Calculated properties

A sheet of AlGaMgS4 was studied in optB88-vdW, where its formation energy per atom equals -1.03 eV per atom.

MgGeSi2As4 [I-4] was studied in PBE, where its formation energy per atom equals -0.06 eV per atom.

orthorhombic CoAg [Cmmm, No. 65] was studied in SevenNet-l3i5 (machine-learned potential), where its formation energy per atom equals 0.26 eV per atom.

Within r²SCAN, YLuScAlO6 [R3] is found to have a formation energy per atom of -3.64 eV per atom.